TASK gives an N dangling bond backed by three Ga, with the N replaced by Se, near the SiO$_2$/polar GaN interfaces (1.0 Å from the SiO$_2$/N-face GaN(000$\bar{1}$) interface (interface 2), on the GaN side) (remark: one site in one model; one charge is only metastable; includes a wider rearrangement of the stack; its depth differs with its charge; the same calculation in HSE06 missed its lab check) a (+2/+1) charge transition level above the VBM of GaN of -0.25 eV and a (+2/0) charge transition level above the VBM of GaN of -0.25 eV.

HSE predicts that an N vacancy with added H near the Al$_2$O$_3$/GaN(0001) interface (6.2 Å from the Al$_2$O$_3$/N-face GaN(000$\bar{1}$) interface (interface 2), on the GaN side) (remark: one site in one model; a metastable level; the passivant doesn't stay bonded at the defect; this method missed its lab check) has a (+2/+1) charge transition level above the VBM of GaN of 2.44 eV.

TASK predicts that interstitial O near the HfO$_2$/GaN(0001) interface (GaN(0001) Ga-face/amorphous HfO$_2$, interface 1, 3.5 Å into the HfO$_2$, bonds to 3 Hf + 1 O (q = 0), to 4 Hf (q = -2)) (remark: one site in one model; includes a wider rearrangement of the stack; not converged with the cell's size; the same calculation in HSE06 missed its lab check) has a (0/-2) charge transition level above the VBM of GaN of 0.27 eV.

r²SCAN gives interstitial H near the Al$_2$SiO$_5$/GaN(0001) interface (amorphous Al$_2$SiO$_5$ side of interface 2, 2.8 Å in, GaN N face (000$\bar{1}$), bonds to 1 O when q = +1, to 1 Al when q = -1) (remark: one site in one model; a metastable level in HSE06; its depth differs with its charge; the same calculation in HSE06 missed its lab check) a (0/-1) charge transition level above the VBM of GaN of 0.26 eV.

r²SCAN predicts that a near-interface V_N in a pseudomorphic Al$_{0.5}$Ga$_{0.5}$N/GaN(0001) heterostructure (GaN (000$\bar{1}$) N-face against Al$_{0.5}$Ga$_{0.5}$N, interface 2, 0.9 Å into GaN, site bonded to 1 Al + 3 Ga) (remark: one site in one model; a metastable level in HSE06; the same calculation in HSE06 missed its lab check) has a (+3/+2) charge transition level above the VBM of GaN of 0.05 eV.

HISS predicts that an N dangling bond (backed by two Si and one Ga) with O in place of the N near the interface of Si3N4 on the polar faces of GaN (1.4 Å into the amorphous Si3N4 from interface 1, the Ga face, (0001), of GaN against Si3N4) (remark: one site in one model; a metastable level in HSE06; the defect moves or rebonds away from this site; the carrier is trapped on other atoms nearby; the same calculation in HSE06 missed its lab check) has a (+1/0) charge transition level above the VBM of GaN of 1.21 eV.